Simulation summary

With HSE06, we obtain for a regular C-C bond near the interface of SiO2 on the polar faces of 4H-SiC (model 4) (1.1 Å into the 4H-SiC from interface 1, the Si face, (0001), of 4H-SiC against SiO2, at a site bonded to 1 C + 3 Si) (remark: one site in one model; the defect moves or rebonds away from this site; this method missed its lab check) an isotropic C-13 hyperfine coupling of the atom with the largest spin density, charge state +1 of 173.8 MHz.